Simulation summary

crystal  system  functional  remark  molecular adsorption energy (negative if bound) [eV]
clean tungsten (110) surface  bis(ethylcyclopentadienyl)ruthenium adsorbed on a full inhibitor layer of ethanol (bound by EtOH → C2H5O* + ½ H2; 6.7 per nm²), simulation cell cross-section 1.48 nm²  optB88-vdW//r²SCAN+rVV10  not checked against measurements  -0.83
bare Ru(0001)  (cyclopentadienyl)tris(dimethylamido)hafnium adsorbed on a full inhibitor layer of HCOOH (bound by HCOOH → CHO2* + ½ H2; 7.6 per nm²), 1.57 nm² cell  optB88-vdW//r²SCAN+rVV10  not checked against measurements  -1.22
amorphous Si$_3$N$_4$ surface with 4.3 NH$_2$ nm⁻² and 4.3 NH nm⁻²  benzenethiol adsorbed, simulation cell cross-section 1.16 nm²  r²SCAN+rVV10  not checked against measurements; one patch of a glass that a learned potential made; the slab has a lower form  -0.82
clean copper (111) surface  HfCl4 adsorbed on a full inhibitor layer of 3-hexyne (bound by hexyne → C6H9* + ½ H2; 2.7 per nm²), less one molecule per cell,, simulation cell cross-section 1.48 nm²  r²SCAN+rVV10  not checked against measurements  -1.57
model SiOCH: methylated a-SiO$_2$, 2.8 Si-CH$_3$ nm⁻², 1.4 OH nm⁻²  bis(acetylacetonato)dicarbonylruthenium adsorbed on a full inhibitor layer of (dimethylamino)trimethylsilane (bound by SiMe3(NMe2) + H* → SiC3H9* + C2H7N; 0.7 per nm²), simulation cell cross-section 1.45 nm²  r²SCAN+rVV10  not checked against measurements; one patch of a glass that a learned potential made; the slab may have a lower form  -0.96
amorphous Al$_2$O$_3$ film surface with an areal OH density of 7.2/nm²  MoCl5 adsorbed on a full inhibitor layer of 1,2,4-triazole (bound by triazole + OH* → C2H2N3* + H2O; 2.7 per nm²), simulation cell cross-section 1.11 nm²  HSE06-D3(BJ)//r²SCAN+rVV10  not checked against measurements; one patch of a glass that a learned potential made; the slab has a lower form  -1.76
clean molybdenum (110) surface  bis(ethylcyclopentadienyl)ruthenium adsorbed on a full inhibitor layer of 3-hexyne (bound by hexyne → C6H9* + ½ H2; 3.3 per nm²), less one molecule per cell,, simulation cell cross-section 1.54 nm²  optB88-vdW//r²SCAN+rVV10  not checked against measurements  -0.87
bare TiN(100) slab  MoCl5 adsorbed, simulation cell cross-section 1.16 nm²  optB88-vdW//r²SCAN+rVV10  not checked against measurements  -5.89